Simulation summary

Within r2SCAN, TiTaCAs [P-3m1] is found to have a mean Bader basin volume V_Bader of Ti of 9.2 Å3, a mean Bader basin volume V_Bader of Ta of 12.2 Å3, a mean Bader basin volume V_Bader of C of 13.0 Å3 and a mean Bader basin volume V_Bader of As of 20.6 Å3.